Crystal & Case & Theory & Remark & Transition-state energy referenced to the reactants at infinite separation [eV] & ΔE‡ (from the adsorbed state) [eV] \\
\hline
methylated a-SiO$_2$ slab modeling SiOCH, bearing 2.8 Si-CH$_3$ groups and 1.4 OH groups per nm² & reaction [C2H3O2]* + Ru(tmm)(CO)3 → [C2H3O2]Ru(tmm)(CO)2* + CO (Ru(tmm)(CO)3 = tricarbonyl(trimethylenemethane)ruthenium) at a full inhibitor layer of acetic acid (bound by AcOH + OH* → C2H3O2* + H2O; 0.7 per nm²), cell footprint 1.45 nm² & optB88-vdW//r²SCAN+rVV10 & not checked against measurements; an unconfirmed saddle; one patch of a glass that a learned potential made; the slab may have a lower form & 1.31 & 1.98 \\